[r²SCAN] Y5Ge2O12 in C2/m: energy width ΔE of the transparent range above the lowest plasmon resonance = 0.00 eV, hyperbolic bandwidth = 0.00 eV, chroma = 4, L* colour parameter = 32.7, red–green coordinate a* = -2, CIELAB yellow-blue coordinate b* = -3
[r²SCAN] alpha-Sr2VO4 in I4/mmm: energy width ΔE of the transparent range above the lowest plasmon resonance = 1.07 eV, hyperbolic bandwidth = 0.86 eV, chroma = 8, L* colour parameter = 47, red–green coordinate a* = -8, CIELAB yellow-blue coordinate b* = 0.0
[r²SCAN] vanadium dioxide(M1): energy width ΔE of the transparent range above the lowest plasmon resonance = 0.00 eV, hyperbolic bandwidth = 0.02 eV, chroma = 19, L* colour parameter = 45, red–green coordinate a* = -8, CIELAB yellow-blue coordinate b* = -17
[r²SCAN] 2Ha-tantalum diselenide: energy width ΔE of the transparent range above the lowest plasmon resonance = 0.50 eV, hyperbolic bandwidth = 0.47 eV, chroma = 7, L* colour parameter = 59, red–green coordinate a* = -4, CIELAB yellow-blue coordinate b* = -5
[r²SCAN] S2Sc3Se in P-3m1, No. 164: energy width ΔE of the transparent range above the lowest plasmon resonance = 0.56 eV, hyperbolic bandwidth = 0.00 eV, chroma = 57, L* colour parameter = 82.6, red–green coordinate a* = -7, CIELAB yellow-blue coordinate b* = 57
[r²SCAN] B12LiY in Fm-3m, No. 225: energy width ΔE of the transparent range above the lowest plasmon resonance = 1.71 eV, hyperbolic bandwidth = 0.00 eV, chroma = 6, L* colour parameter = 65, red–green coordinate a* = -4, CIELAB yellow-blue coordinate b* = -4
[r2SCAN+rVV10] Sc3Se4 in C2/m, No. 12: energy width ΔE of the transparent range above the lowest plasmon resonance = 0.00 eV, hyperbolic bandwidth = 0.00 eV, chroma = 8, L* colour parameter = 60, red–green coordinate a* = -4, CIELAB yellow-blue coordinate b* = -8
[r²SCAN] BaTaO3 in Pm-3m: energy width ΔE of the transparent range above the lowest plasmon resonance = 0.06 eV, hyperbolic bandwidth = 0.00 eV, chroma = 49, L* colour parameter = 53, red–green coordinate a* = 4, CIELAB yellow-blue coordinate b* = 49
[r²SCAN] MgN4Ti3 in R-3m, No. 166: energy width ΔE of the transparent range above the lowest plasmon resonance = 0.00 eV, hyperbolic bandwidth = 0.40 eV, chroma = 15, L* colour parameter = 50, red–green coordinate a* = 14, CIELAB yellow-blue coordinate b* = -5
[r²SCAN] Nb3WSe2S6 in Imm2: energy width ΔE of the transparent range above the lowest plasmon resonance = 0.00 eV, hyperbolic bandwidth = 0.07 eV, chroma = 8, L* colour parameter = 64, red–green coordinate a* = -2, CIELAB yellow-blue coordinate b* = -8
[r²SCAN] Sc11Se12 in Cmmm: energy width ΔE of the transparent range above the lowest plasmon resonance = 0.00 eV, hyperbolic bandwidth = 0.00 eV, chroma = 42, L* colour parameter = 45, red–green coordinate a* = 42, CIELAB yellow-blue coordinate b* = 2
[r²SCAN] GaNb3N4 in Pm-3m: energy width ΔE of the transparent range above the lowest plasmon resonance = 0.00 eV, chroma = 13, L* colour parameter = 94, red–green coordinate a* = -3, CIELAB yellow-blue coordinate b* = 13, lowest plasma energy Ep over electric-field directions = 6.10 eV